Computed values

At the r²SCAN+rVV10 level, zircon-type ZrSiO4(110) on top of monoclinic In2Ge2O7(110) shows a work of separation per unit area of 1.39 J/m^2, a shortest distance across the interface of 2.03 Å and an interface dipole Δ of 0.639 eV.
At the r²SCAN+rVV10 level, monoclinic CuAl(001) on top of rhombohedral Bi(0001) shows a work of separation per unit area of 1.03 J/m^2, a shortest distance across the interface of 2.69 Å and an interfacial contact potential of 0.345 eV.
At the r²SCAN+rVV10 level, cubic SrZrO3(100) on top of tetragonal BaTiO3(100) shows a work of separation per unit area of 3.17 J/m^2, a shortest distance across the interface of 1.91 Å and an interface dipole Δ of -2.47 eV.
At the r²SCAN+rVV10 level, cubic Ta3Al2C(110) on top of fcc Ag(110) shows a work of separation per unit area of 2.87 J/m^2, a shortest distance across the interface of 2.44 Å and an interfacial contact potential of -0.0972 eV.
At the r²SCAN+rVV10 level, F-43m ScNiSb(110) on Fd-3m ZnRh2O4(110) shows a work of separation per unit area of 3.46 J/m^2, a shortest distance across the interface of 1.94 Å and an interface dipole Δ of -0.264 eV.
At the r²SCAN+rVV10 level, trigonal CaCd2As2(0001) on top of γ-AgI(111)B shows a work of separation per unit area of 0.540 J/m^2, a shortest distance across the interface of 2.52 Å and an interface dipole Δ of -0.415 eV.
According to r²SCAN+rVV10, F-43m BP(110) on P42/mnm MgF2(110) has a work of separation per unit area of 0.199 J/m^2, a shortest distance across the interface of 1.58 Å and an interface dipole Δ of 0.833 eV.
According to r²SCAN+rVV10, I4/mmm Na4OI2(001) on Fd-3m Ge(100) has a work of separation per unit area of 0.341 J/m^2, a shortest distance across the interface of 2.97 Å and an interface dipole Δ of -0.821 eV.
At the r²SCAN+rVV10 level, cubic Li2Te(111) on top of cubic GaAs(110), coincidence cell 2 shows a work of separation per unit area of 0.364 J/m^2, a shortest distance across the interface of 2.51 Å and an interface dipole Δ of -0.894 eV.
According to r²SCAN+rVV10, Pnma MoO3(100) on R3m MoS2(0001) has a work of separation per unit area of 0.249 J/m^2, a shortest distance across the interface of 3.06 Å and an interface dipole Δ of 1.41 eV.
At the r²SCAN+rVV10 level, body-centered tetragonal In(101) on top of L12 Ni3Si(111) shows a work of separation per unit area of 2.36 J/m^2, a shortest distance across the interface of 2.48 Å and an interfacial contact potential of -1.17 eV.
At the r²SCAN+rVV10 level, fcc Al(110) on top of orthorhombic YGe(010) shows a work of separation per unit area of 2.04 J/m^2, a shortest distance across the interface of 2.61 Å and an interfacial contact potential of 1.69 eV.
At the r²SCAN+rVV10 level, I4/mmm Na2HgO2(001) on P63/mmc BN(0001) shows a work of separation per unit area of 0.326 J/m^2, a shortest distance across the interface of 2.83 Å and an interface dipole Δ of -0.144 eV.
At the r²SCAN+rVV10 level, F-43m AlAs(110) on P-3m1 CaCd2P2(10-11) shows a work of separation per unit area of 0.514 J/m^2, a shortest distance across the interface of 2.46 Å and an interface dipole Δ of 0.913 eV.
According to r²SCAN+rVV10, monoclinic Ni3Sn4(001) on top of rock-salt ThSe(100) has a work of separation per unit area of 1.50 J/m^2, a shortest distance across the interface of 2.42 Å and an interfacial contact potential of 1.77 eV.
According to r²SCAN+rVV10, hexagonal Co(0001) on top of fcc Cu(100), coincidence cell 3 has a work of separation per unit area of 3.59 J/m^2, a shortest distance across the interface of 2.37 Å and an interfacial contact potential of 0.455 eV.
According to r²SCAN+rVV10, P-3m1 BaMg2Sb2(0001) on Fm-3m SrF2(111) has a work of separation per unit area of 0.639 J/m^2, a shortest distance across the interface of 1.98 Å and an interface dipole Δ of 0.558 eV.
According to r²SCAN+rVV10, a Cr(110)/Hf-ended orthorhombic perovskite-type SrHfO3(101) stack (remark: this method failed a lab check: a work of adhesion's change between two substrates) has an interface separation energy of 2.03 J/m^2, a work of adhesion (limited to the metal's work of cohesion) of 2.03 J/m^2 and a contact angle θ of 111 degrees.
At the r²SCAN+rVV10 level, Pmc21 AlInN2(100) [wurtzite (11-20)] on F-43m BeTe(110) shows a work of separation per unit area of 1.38 J/m^2, a shortest distance across the interface of 1.53 Å and an interface dipole Δ of -0.709 eV.
According to r²SCAN+rVV10, cubic BaTe(100) on top of PbFCl-type BaHCl(001) has a work of separation per unit area of 0.278 J/m^2, a shortest distance across the interface of 3.35 Å and an interface dipole Δ of -0.00163 eV.
At the r²SCAN+rVV10 level, rhombohedral Y2C(0001) on top of trigonal PtSe2(0001) shows a work of separation per unit area of 2.88 J/m^2, a shortest distance across the interface of 2.92 Å and an interfacial contact potential of -1.07 eV.
According to r²SCAN+rVV10, Fm-3m CeO2(111) on Fm-3m LiF(100) has a work of separation per unit area of 0.449 J/m^2, a shortest distance across the interface of 2.04 Å and an interface dipole Δ of 0.420 eV.
According to r²SCAN+rVV10, L12 VRh3(111) on top of trigonal SrSb2O6(11-20) (remark: this method failed a lab check: work of separation) has a work of separation per unit area of 2.92 J/m^2.
According to r²SCAN+rVV10, I41/amd TiO2(101) on Fm-3m Ar(110) has a work of separation per unit area of 0.131 J/m^2, a shortest distance across the interface of 3.26 Å and an interface dipole Δ of 0.263 eV.